Calculated properties

Compound & Space group & System & Method & Remark & Surface energy γ [J m⁻²] \\
\hline
CuBiOTe (100) surface & P4/nmm, #129 & 6.0 Å film & DFT (PBEsol) & - & 0.5 \\
CsAsF6 & R-3 & (11-20) surface, 11.1 Å film & PET-OMAD-S (machine-learned potential) & - & 0.1 \\
ordered Hf$_{0.5}$Zr$_{0.5}$O$_2$ (100) surface & Cmmm, #65 & 10.3 Å film & DFT (PBE) & - & 1.1 \\
Pd2GeSi & Pmn21 & (100) surface, 3.5 Å film & DFT (LDA) & doubtful: it includes the strain energy of another functional's geometry & 1.3 \\
HfTiN2 & P4/mmm & (110) surface, 6.5 Å film & DFT (PBE) & - & 1.4 \\
LaIrP (110) surface & I4$_1$md, #109 & 8.7 Å film & PET-OMat-S (machine-learned potential) & - & 1.0 \\
L21 Ni$_2$MnIn (110) surface & - & 4.2 Å film & RPBE & doubtful: it includes the strain energy of another functional's geometry & 1.2 \\
PtNiSi$_2$ (100) surface & Pmn2$_1$, #31 & 14.0 Å film & revPBE & doubtful: it includes the strain energy of another functional's geometry & 1.6 \\
scheelite-type PbWO$_4$ (001) surface & I4$_1$/a, #88 & 11.6 Å film & DFT (LDA) & - & 0.4 \\
CdGeN$_2$ (11-20) surface & R3m, #160 & 5.0 Å film & SevenNet-l3i5 (machine-learned potential) & - & 0.7 \\
LaSiGeTaO$_8$ (100) surface & I-4m2, #119 & 6.9 Å film & SevenNet-l3i5+D3(BJ) (machine-learned potential) & - & 0.8 \\
Zr$_2$InC MAX phase (11-20) surface & P6$_3$/mmc, #194 & 6.7 Å film & r²SCAN+rVV10 & doubtful: it includes the strain energy of another functional's geometry & 2.3 \\